At the PBEsol level, intermetallic Sc₃₁ZrAg₃₂ (Im3̄m, no. 229) shows a bulk elastic modulus of 93 GPa. According to r2SCAN+rVV10, Sb1 Sn3 Te2 (Pnma, no. 62) has a bulk elastic modulus of 49 GPa.